DFT results

Holes in BaCa2MgSi2O8 (P-3) was studied in HSE06 + spin-orbit coupling (remark: The holes are so heavy that they may hop rather than move in bands, which the calculation assumes), where its Seebeck coefficient at 900 K and a carrier concentration of 1e+18 cm⁻³ equals 868 μV K⁻¹, its Seebeck coefficient at 900 K and a carrier concentration of 1e+19 cm⁻³ equals 670 μV K⁻¹, its Seebeck coefficient at 900 K and a carrier concentration of 1e+20 cm⁻³ equals 472 μV K⁻¹ and its Seebeck coefficient at 900 K and a carrier concentration of 1e+21 cm⁻³ equals 274 μV K⁻¹.

Hole transport in BaCaMgAs<sub>2</sub> (Cmc2<sub>1</sub>) was studied in HSE06 + spin-orbit coupling, where its Seebeck coefficient at 900 K and a carrier concentration of 1e+18 cm⁻³ equals 578 μV K⁻¹, its Seebeck coefficient at 900 K and a carrier concentration of 1e+19 cm⁻³ equals 383 μV K⁻¹, its Seebeck coefficient at 900 K and a carrier concentration of 1e+20 cm⁻³ equals 203 μV K⁻¹ and its Seebeck coefficient at 900 K and a carrier concentration of 1e+21 cm⁻³ equals 82 μV K⁻¹.

Within r2SCAN + spin-orbit coupling, hole transport in ordered LaSe<sub>1.75</sub>S<sub>0.25</sub> (P1) (remark: The undoped crystal's own electrons and holes change the coefficient by 10 μV/K or more up to 10¹⁹ per cm³ at 600 K and up to 10¹⁹ at 900 K, and the second set's often at heavier doping and lower temperature too. Those values hang on the gap, and on giving electrons and holes the same relaxation time. r2SCAN usually makes a gap too narrow) is found to have a Seebeck coefficient at 900 K and a carrier concentration of 1e+18 cm⁻³ of 177 μV K⁻¹, a Seebeck coefficient at 900 K and a carrier concentration of 1e+19 cm⁻³ of 279 μV K⁻¹, a Seebeck coefficient at 900 K and a carrier concentration of 1e+20 cm⁻³ of 250 μV K⁻¹ and a Seebeck coefficient at 900 K and a carrier concentration of 1e+21 cm⁻³ of 68 μV K⁻¹.

Holes in BaSrTi2N4 (P4mm) was studied in r2SCAN + spin-orbit coupling (remark: The undoped crystal's own electrons and holes change the coefficient by 10 μV/K or more up to 10¹⁸ per cm³ at 900 K, and the second set's often at heavier doping and lower temperature too. Those values hang on the gap, and on giving electrons and holes the same relaxation time. r2SCAN usually makes a gap too narrow. HSE06 gives these bands a gap of 1.83 eV), where its Seebeck coefficient at 900 K and a carrier concentration of 1e+18 cm⁻³ equals 563 μV K⁻¹, its Seebeck coefficient at 900 K and a carrier concentration of 1e+19 cm⁻³ equals 608 μV K⁻¹, its Seebeck coefficient at 900 K and a carrier concentration of 1e+20 cm⁻³ equals 413 μV K⁻¹ and its Seebeck coefficient at 900 K and a carrier concentration of 1e+21 cm⁻³ equals 217 μV K⁻¹.